{"formula": "CuSiO3", "sg": "Pmma", "case": "Mo substituting for Si, 1 in 8", "xc": "SCAN+rVV10", "remark": "not the ground state; doubtful: it includes the strain energy of another functional's geometry", "ΔE_sub [eV]": 4.66}
{"formula": "monoclinic BaN3Br", "sg": "P2_1/m", "xc": "PBEsol", "heat of formation [eV/atom]": -0.96}
{"formula": "hexagonal yttrium disilicide", "case": "Li(Si) center, 2.78% Li doping", "xc": "HSE06", "density of electronic states g(E) within roughly 0.4 eV on either side of the Fermi level [states/eV per atom]": 0.467}
{"formula": "W5As4", "case": "(110)-oriented film, ~14 Å thick, outermost As replaced by Sb", "xc": "rev-vdW-DF2", "density of electronic states g(E) within roughly 0.2 eV on either side of the Fermi level [states/eV per atom]": 0.568}
{"formula": "B20 ruthenium monosilicide", "case": "Cl(Si) center, 1/16 substitution", "xc": "MVS", "calculated electronic gap between occupied and empty levels [eV]": 0.000}
{"formula": "monoclinic CoPt3CuNi3", "sg": "C2", "xc": "r2SCAN", "density of electronic states g(E) within roughly 0.4 eV on either side of the Fermi level [states/eV per atom]": 0.852, "spin polarisation in the vicinity of the Fermi level [%]": -63.89, "largest local spin magnetic moment μ_spin [μ_B]": 2.212, "mixing energy relative to CoPt3Ni4 and CoPt3Cu4 in the Imm2 structure [meV atom⁻¹]": 9.276}
{"formula": "rhombohedral CdInAsS", "sg": "R3m", "xc": "HISS", "calculated smallest valence-to-conduction band gap at the same k-point [eV]": 1.196, "hole effective mass mh* harmonically averaged over directions [m0]": 0.174}
{"formula": "rhombohedral InSbGeTe4", "sg": "R3m", "case": "isolated sheet, 2-layer", "xc": "HSE06", "remark": "doubtful", "ionisation energy [eV]": 5.59}
{"formula": "orthorhombic PtSnS", "sg": "Pca2_1", "case": "(100) face, film thickness 12.2 Å", "xc": "SevenNet-0 (machine-learned potential)", "γ_surf [J/m²]": 0.37}
{"formula": "VMoNbS6", "case": "neutral S vacancy (next to 2 Mo and 1 V) in a sheet, 27-atom cell", "xc": "r2SCAN", "WF [eV]": 5.85}
{"formula": "Mn3ReO6", "sg": "P21/c", "case": "(010) surface, 10.5 Å film", "xc": "TASK", "remark": "not the ground state; doubtful: the gap is so narrow that the bands may be crossed or inverted", "calculated Eg [eV]": 0.13}
{"formula": "rock salt yttrium monoselenide", "case": "(001) face, film thickness 8.5 Å", "xc": "PBEsol", "remark": "doubtful", "WF [eV]": 2.62}
{"formula": "BaAuIn2Ge", "sg": "I4mm", "case": "(100) surface, 9.3 Å film", "xc": "HSEsol", "WF [eV]": 3.70}
{"formula": "orthorhombic W2MoVS8", "sg": "Imm2", "xc": "r2SCAN", "remark": "doubtful", "density of electronic states g(E) within roughly 0.4 eV on either side of the Fermi level [states/eV per atom]": 0.253}
{"formula": "triclinic Sn5Ge3Si6", "sg": "P1", "case": "neutral Sn(Si) center (next to 2 Ge, 1 Si and 1 Sn), 28-atom simulation cell", "xc": "HSE06", "calculated widest gap in the density of states around EF [eV]": 0.665, "calculated electronic gap between occupied and empty levels [eV]": 0.665}
{"formula": "ZrIrSn", "sg": "P-62c", "case": "In substituting for Sn, 1 in 12", "xc": "PBEsol", "density of electronic states g(E) within roughly 0.4 eV on either side of the Fermi level [states/eV per atom]": 0.387}
{"formula": "rhombohedral VB3", "sg": "R-3m", "case": "(11-20) face, film thickness 4.4 Å", "xc": "LDA", "WF [eV]": 5.02}
{"formula": "trigonal AuInBi", "sg": "P3m1", "case": "Sn(In) center (site 1 of 3), 1/12 substitution", "xc": "r2SCAN", "a [Å]": 4.703, "c lattice constant [Å]": 12.43, "doped-site bond distance d_avg, averaged over the 10 nearest neighbours [Å]": 3.195, "atomic volume change ΔΩ/Ω0 [%]": 0.198}
{"formula": "delta-AuSn", "case": "Y(Au) center, 1/16 substitution", "xc": "optB88-vdW", "density of electronic states g(E) within roughly 0.4 eV on either side of the Fermi level [states/eV per atom]": 0.387}
{"formula": "tetragonal La2Ni3AuAs4", "sg": "P-4m2", "case": "neutral V(Au) center, 40-atom simulation cell", "xc": "PBEsol", "density of electronic states g(E) within roughly 0.4 eV on either side of the Fermi level [states/eV per atom]": 0.444}
{"formula": "trigonal NbMo2RuN4", "sg": "P3m1", "case": "neutral V(Ru) center, 32-atom simulation cell", "xc": "optB88-vdW", "density of electronic states g(E) within roughly 0.4 eV on either side of the Fermi level [states/eV per atom]": 0.409}
{"formula": "hexagonal YZnSn", "sg": "P6_3/mmc", "case": "Bi(Sn) center, 1/12 substitution", "xc": "N12", "remark": "doubtful: it includes the strain energy of another functional's geometry", "ΔE_sub [eV]": 0.61}
{"formula": "orthorhombic CaPtAs", "sg": "Pmc2_1", "case": "Hf(Ca) center (next to 4 As and 6 Pt), 1/8 substitution", "xc": "HSE06", "remark": "doubtful: it includes the strain energy of another functional's geometry", "ΔE_sub [eV]": 1.22}
{"formula": "orthorhombic HfWSi", "sg": "Pnma", "case": "(100) face, film thickness 10.3 Å", "xc": "r2SCAN", "mean nearest-neighbour distance [Å]": 2.558, "film thickness measured between the outermost atomic centers [Å]": 9.326, "shortest interatomic distance d_min [Å]": 2.402}
{"formula": "orthorhombic barium orthosilicate", "xc": "SCAN", "remark": "doubtful: it includes the strain energy of another functional's geometry", "heat of formation [eV/atom]": -3.34, "experiment": "formation enthalpy = -2287.8 kJ/mol (298 K)"}
{"formula": "tetragonal TiNb4C4", "sg": "I4/m", "case": "(001) face, film thickness 6.7 Å", "xc": "vdW-DF3-opt1", "calculated Eg [eV]": 0.00}
{"formula": "orthorhombic Mg3PdCu", "sg": "Cmcm", "case": "(100) face, film thickness 8.9 Å", "xc": "MS-PBEl", "remark": "doubtful: it includes the strain energy of another functional's geometry", "γ_surf [J/m²]": 1.03}
{"formula": "monoclinic YLu3W4N12", "sg": "C2", "xc": "HSE06", "average nearest-neighbor distance around Y (CN = 6) [Å]": 2.366, "average nearest-neighbor distance around Lu (CN = 6) [Å]": 2.363}
{"formula": "Hf3Se", "sg": "Cmcm", "case": "Nb substituting for Hf (15-fold site), 1 in 18", "xc": "TM", "density of electronic states g(E) within roughly 0.4 eV on either side of the Fermi level [states/eV per atom]": 0.674}
{"formula": "tetragonal AgIn2AsSe2", "sg": "I-4m2", "case": "(100) face, film thickness 10.7 Å", "xc": "WC", "remark": "doubtful: it includes the strain energy of another functional's geometry", "γ_surf [J/m²]": 0.44}
{"formula": "D024 TiPd3", "sg": "P6_3/mmc", "case": "Co(Pd) center (site 1 of 2), 1/36 substitution", "xc": "r²SCAN+SOC", "density of electronic states g(E) within roughly 0.4 eV on either side of the Fermi level [states/eV per atom]": 0.342}
{"formula": "Si3C", "sg": "R3", "case": "N substituting for C (site 3 of 3), 1 in 12", "xc": "HSE06", "remark": "doubtful: a missing or small moment may come from starting with too little spin, or none", "calculated widest gap in the density of states around EF [eV]": 0.610, "calculated electronic gap between occupied and empty levels [eV]": 0.000}